Simulation summary

| crystal | symmetry | theory | remark | formation energy [eV per atom] |
|---|---|---|---|---|
| tetragonal Sn2AgCa | #129 | PET-MAD-S 1.6 (machine-learned potential) | - | -0.34 |
| triclinic C42H24N16Se2 | #2 | optB86b-vdW | doubtful: it includes the strain energy of another functional's geometry | 0.16 |